First-principles data

- NbMoCr2C2 (P4mm): DFT-PBEsol density of states N(E) averaged over approximately EF ± 0.4 eV 0.649 states/eV per atom
- Ti2As (P31m), Mo atom occupying a Ti lattice site (Mo_Ti) (11-fold site), 1 in 18: PET-MAD-S 1.6 (machine-learned potential) substitution energy E_sub 1.38 eV